First-principles data

BEEF-vdW run on Mg5Pd4Ni (space group P4/mmm), (101) slab, film 11.8 angstroms in thickness (remark: doubtful: it includes the strain energy of another functional's geometry) finished: surface energy σ = 1.4 J m⁻²
hybrid DFT (HSE06) run on Ti2CoNiSi2 (space group Pmc21), (010) slab, film 13.8 angstroms in thickness (remark: doubtful: it includes the strain energy of another functional's geometry) finished: surface energy σ = 2.8 J m⁻²
r²SCAN+rVV10 run on CsAuF6 (space group R-3m), (11-20) surface, 8.1 Å film finished: surface energy σ = 0.2 J m⁻²
BEEF-vdW run on AgCu5 (space group P4/mmm), (110) slab, film 7.5 angstroms in thickness (remark: doubtful: it includes the strain energy of another functional's geometry) finished: surface energy σ = 1.2 J m⁻²
DFT (PBEsol) run on RhCo2Al4 (space group R-3m), (10-11) slab, film 10.4 angstroms in thickness finished: surface energy σ = 2.2 J m⁻²
SevenNet-l3i5 (machine-learned potential) run on KRhF6 (space group R-3m), (11-20) slab, film 7.5 angstroms in thickness finished: surface energy σ = 0.1 J m⁻²
PET-OMat-S (machine-learned potential) run on NbFeNi2 (space group I4/mmm), (100) slab, film 5.4 angstroms in thickness finished: surface energy σ = 2.4 J m⁻²
DFT (PBEsol) run on Ba5Bi2O2 (space group C2/m), (010) slab, film 11.1 angstroms in thickness finished: surface energy σ = 0.4 J m⁻²
DFT-LDA run on Cs2Al2P2S (space group C2/m), (010) surface, 9.9 Å film (remark: doubtful: it includes the strain energy of another functional's geometry) finished: surface energy σ = 0.6 J m⁻²
DFT-LDA run on PbSnTe2 (space group R-3m), (11-20) slab, film 11.2 angstroms in thickness (remark: doubtful: it includes the strain energy of another functional's geometry) finished: surface energy σ = 0.5 J m⁻²
hybrid DFT (HSE06) run on MoCrC (space group P3m1), (11-20) slab, film 4.4 angstroms in thickness (remark: doubtful: it includes the strain energy of another functional's geometry) finished: surface energy σ = 3.3 J m⁻²
PET-OMAD-S (machine-learned potential) run on LaPtGe2 (space group Cmcm), (001) slab, film 8.8 angstroms in thickness finished: surface energy σ = 0.9 J m⁻²
HISS run on Mg2Sc6N (space group Fm-3m), (111) slab, film 20.9 angstroms in thickness (remark: doubtful: it includes the strain energy of another functional's geometry) finished: surface energy σ = 1.3 J m⁻²
DFT (r2SCAN) run on Sc2Te3 (space group Fddd), (001) surface, 18.2 Å film finished: surface energy σ = 0.4 J m⁻²
hybrid DFT (HSE06) run on MgCdZn2O4 (space group I-4m2), (100) slab, film 4.4 angstroms in thickness finished: surface energy σ = 0.6 J m⁻²
DFT (PBEsol) run on Fe2PtPd (space group P4/mmm), (110) surface, 7.6 Å film finished: surface energy σ = 2.4 J m⁻²